DFT results

crystal; symmetry; system; expt.; functional; remark; result
YZnSbO; P4/nmm; at 300 K; -; r²SCAN; -; "a-axis lattice thermal conductivity 3.3 W m-1 K-1; κL along b 3.3 W m-1 K-1; lattice thermal conductivity κl in the c direction 1.6 W m-1 K-1"
Ge3As2Se6; #166; -; -; HSE06+SOC; -; "ratio of a-axis electrical conductivity to relaxation time at 300 K without doping 0.00036 ×10¹⁸ per Ω m s; ratio of a-axis electrical conductivity to relaxation time at 600 K without doping 0.11 ×10¹⁸ per Ω m s; ratio of a-axis electrical conductivity to relaxation time at 900 K without doping 0.84 ×10¹⁸ per Ω m s"
Fe3YSr2O8; #123; -; -; r²SCAN+U; -; "avg. on-site spring constant k of Sr 98 N/m; avg. on-site spring constant k of Y 190 N/m; avg. on-site spring constant k of Fe 293 N/m; avg. on-site spring constant k of O 172 N/m"
PdCaBaO3; #12; -; -; r²SCAN; -; "centre of the most intense infrared absorption band 624 1/cm; intensity of the strongest IR band 1205 km/mol; infrared intensity sum 4297 km/mol; wavenumber of the highest-lying longitudinal polar phonon 710 1/cm"
CoSi3P3; P21; -; -; r²SCAN; signs depend on the cell's orientation; "piezoelectric tensor component e34 -0.03 C/m²; piezoelectric tensor component e36 -0.05 C/m²"
ordered MoTe0.5S1.5; #156; -; -; r²SCAN and r²SCAN+rVV10; -; wavenumber of the highest-lying longitudinal polar phonon 457 1/cm
orthorhombic lithium copper vanadate; -; -; -; r²SCAN; -; "Li phonon band center 315 1/cm; Cu phonon band center 203 1/cm; V phonon band center 399 1/cm; O phonon band center 437 1/cm"
SnPbTe2; #166; -; -; r²SCAN+rVV10; -; "avg. on-site spring constant k of Pb 41 N/m; avg. on-site spring constant k of Sn 40 N/m; avg. on-site spring constant k of Te 56 N/m"
SnAlCuSe4; #82; calculated at 300 K; -; r²SCAN+rVV10; -; "lattice thermal conductivity along the a axis within a single 100 nm grain 2.4 W m-1 K-1; intragranular κ_lat along the b axis (grain size 100 nm) 2.4 W m-1 K-1; lattice thermal conductivity along the c axis within a single 100 nm grain 2.8 W m-1 K-1"
Ba2Ta6O21Se2; #12; -; -; r²SCAN; -; "avg. on-site spring constant k of Ba 82 N/m; avg. on-site spring constant k of Ta 540 N/m; avg. on-site spring constant k of Se 534 N/m; avg. on-site spring constant k of O 234 N/m"
HgCu2GeSeS3; #8; -; -; r²SCAN; may be too low, without LO-TO splitting; highest phonon frequency ω_max 372 1/cm
AlSiP; P3m1; -; -; HSE; -; "high-frequency dielectric constant ε∞ 8.66; index of refraction 2.94; n_max − n_min 0.009; reflectivity below the band gap 0.243; electronic polarizability volume 10.6 Å³ per formula unit"
VTbO3; #62; -; -; r²SCAN+U; -; "Tb RMS displacement per axis at 298 K 0.064 Å; V RMS displacement per axis at 298 K 0.056 Å; O RMS displacement per axis at 298 K 0.072 Å"
Mn5La4Si4O22; #12; -; -; r²SCAN+U and PBEsol+U; -; "centre of the most intense infrared absorption band 458 1/cm; intensity of the strongest IR band 5365 km/mol; infrared intensity sum 30746 km/mol; wavenumber of the highest-lying longitudinal polar phonon 1126 1/cm"
AgMgAsO4; I-4; at 300 K; -; r²SCAN; -; "frequency at 50% cumulative lattice thermal conductivity for 100 nm grains 44 1/cm; frequency at 90% cumulative lattice thermal conductivity for 100 nm grains 290 1/cm"
AlGeTe; R-3m; -; -; r²SCAN+rVV10; -; "highest phonon frequency ω_max 405 1/cm; ⟨ωph⟩ 189 1/cm; first-moment Debye temperature 363 K; largest phonon band gap 61 1/cm; E_ZPE 35.2 meV per atom; mass-specific isochoric heat capacity at 298 K 0.301 J g⁻¹ K⁻¹"
Ta2VO6; P42/mnm; -; -; r²SCAN+U and HSE06; -; "centre of the most intense infrared absorption band 581 1/cm; intensity of the strongest IR band 2805 km/mol; infrared intensity sum 13042 km/mol; wavenumber of the highest-lying longitudinal polar phonon 829 1/cm"
tapiolite-(Mn) (manganese(II) tantalate); -; -; MnTa2O6 (manganotantalite, Pbcn): size of the birefringence 0.15 (single crystal, at 589 nm); r²SCAN+U and HSE06; -; "high-frequency dielectric constant ε∞ 4.80; ionic contribution to the dielectric constant 30.2; index of refraction 2.19; n_max − n_min 0.044; reflectivity below the band gap 0.139; electronic polarizability volume 14.2 Å³ per formula unit"
TiLiKSe3; #15; -; -; r²SCAN+rVV10; -; "K RMS displacement per axis at 298 K 0.162 Å; Li RMS displacement per axis at 298 K 0.183 Å; Ti RMS displacement per axis at 298 K 0.113 Å; Se RMS displacement per axis at 298 K 0.132 Å"
BiNbO4; Cmc21; -; -; r²SCAN; -; mean optical dielectric constant 5.90
TmTlS2; #166; -; -; r²SCAN+SOC; -; thermoelectric power of the undoped crystal at 900 K with density-of-states scattering 782 uV/K
Mg23La6As; #225; -; -; r²SCAN; -; "electron-phonon interaction constant λel-ph 0.44; relative contribution of the three lowest phonon branches to λ 25 %; superconducting critical temperature Tc 0.40 K; superconducting critical temperature Tc (anisotropic calculation) 0.40 K; critical temperature Tc estimated with McMillan's equation 0.50 K; Allen–Dynes Tc 0.51 K"
SnCu2BaSeS3; #1; free holes; -; HSE06+SOC; -; peak relaxation-time-normalized power factor at 300 K with S at least 100 μV K⁻¹ in absolute value 8.8 ×10¹⁰ W/(m K² s)
Co2AsO4Cl; #11; -; -; r²SCAN+U; -; "F_vib(50 K) 64 meV per atom; F_vib(100 K) 62 meV per atom; F_vib(200 K) 51 meV per atom; F_vib(298 K) 33 meV per atom; F_vib(600 K) -61 meV per atom; F_vib(1000 K) -240 meV per atom"
HfSbS4; #12; -; -; r²SCAN+rVV10; has imaginary modes; "wavenumber of the most imaginary phonon mode -86 1/cm; highest phonon frequency ω_max 333 1/cm"
ZnCaSrAs2; #36; calculated at 600 K; -; r²SCAN+rVV10; -; "lattice thermal conductivity along the a axis within a single 100 nm grain 1.5 W m-1 K-1; intragranular κ_lat along the b axis (grain size 100 nm) 0.92 W m-1 K-1; lattice thermal conductivity along the c axis within a single 100 nm grain 1.1 W m-1 K-1"
barium aluminum niobate; #225; calculated at 600 K; -; r²SCAN; -; "frequency at 50% cumulative lattice thermal conductivity for 100 nm grains 99 1/cm; frequency at 90% cumulative lattice thermal conductivity for 100 nm grains 343 1/cm"
6H-perovskite CaBa3Sb2O9; -; free holes; -; HSE06+SOC; The holes are so heavy that they may hop rather than move in bands, which the calculation assumes; "S (600 K, doping 1e+18 cm⁻³) 822 uV/K; S (600 K, doping 1e+19 cm⁻³) 623 uV/K; S (600 K, doping 1e+20 cm⁻³) 425 uV/K; S (600 K, doping 1e+21 cm⁻³) 229 uV/K"
Ru2EuSi2; #139; -; -; r²SCAN; -; "avg. on-site spring constant k of Eu 86 N/m; avg. on-site spring constant k of Ru 257 N/m; avg. on-site spring constant k of Si 195 N/m"
InYSeS; #160; calculated at 300 K; -; r²SCAN+rVV10; -; "phonon frequency below which 50% of the heat is carried 36 1/cm; phonon frequency below which 90% of the heat is carried 160 1/cm"
Ca4SnTe5; I4/mmm; at 300 K; -; r²SCAN+rVV10; -; "frequency at 50% cumulative lattice thermal conductivity for 100 nm grains 64 1/cm; frequency at 90% cumulative lattice thermal conductivity for 100 nm grains 101 1/cm"
zinc monoxide; #186; -; -; r²SCAN+SOC; The undoped crystal's own electrons and holes change the coefficient by 10 μV/K or more up to 10¹⁸ per cm³ at 900 K, and the second set's often at heavier doping and lower temperature too. Those values hang on the gap, and on giving electrons and holes the same relaxation time. r2SCAN usually makes a gap too narrow. HSE06 gives these bands a gap of 2.42 eV; "thermoelectric power of the undoped crystal at 600 K with density-of-states scattering -916 uV/K; thermoelectric power of the undoped crystal at 900 K with density-of-states scattering -598 uV/K"